formula; case; method; remark; result
monoclinic ZrO2; C-Si pair (C(O)–Si(Zr)), q = -2, 4-coordinate O site, point group C1; RPBE at r2SCAN's lattice; the structure may be metastable in r2SCAN; "average Si–O bond length over 3 bonds to the defect Si 1.696 Å; d(C–Si) at the defect 1.822 Å"
α-Al2O3; Si-O pair (Si(Al)–O(i)), defect charge -3, C1 point symmetry; PBEsol at r2SCAN's lattice; may depend on the cell's size and k-points; "average Si–O bond length over 3 bonds to the defect Si 1.771 Å; minimum O-Al bond distance at the defect site 1.773 Å"